With MS-PBEl, we obtain for a neutral Sr vacancy (V_Sr) in cubic GaO6Sr2Ta in Fm-3m (40 atoms per supercell, pure elements as reference) (remark: doubtful: it includes the strain energy of another functional's geometry) a defect formation energy of 8.56 eV.

Calculations on a neutral Se vacancy (V_Se) (site 2 of 4) in monoclinic MgPbSe6Sn4 in P2/m (24 atoms per supercell, pure elements as reference) with rSCAN (remark: doubtful: it includes the strain energy of another functional's geometry) yield a defect formation energy of 2.24 eV.

Calculations on a neutral Ti vacancy (V_Ti) (site 1 of 2) in monoclinic C5OTi6 in C2/m (36 atoms per supercell, pure elements as reference) with DFT (PBEsol) yield a defect formation energy of 7.23 eV.

Calculations on Ti2NbCN2 in I4/mmm with r2SCAN+rVV10 yield a DOS near EF (about ±0.4 eV) of 0.367 states/eV per atom.

Calculations on a neutral Al self-interstitial (Al_i) in orthorhombic AlOZr3 in Cmcm (30 atoms per supercell) with HSE06 hybrid DFT yield a DOS near EF (about ±0.4 eV) of 0.455 states/eV per atom.

Calculations on tetragonal AgBa4Mg3 (110) in P4/mmm (thickness t = 14.8 Å) with HSE06 hybrid DFT yield a DOS near EF (about ±0.2 eV) of 0.810 states/eV per atom.

Calculations on monoclinic C2Ge2Si3Sn in Cm with DFT (PBEsol) yield an enthalpy of formation of 0.49 eV/atom.

Calculations on tetragonal Au2CuIn in I4/mmm with DFT (PBEsol) yield a bulk modulus of 138 GPa.